DFT results

YSc2S3 in P-3m1, no. 164 by WC => formation energy -2.2 eV per atom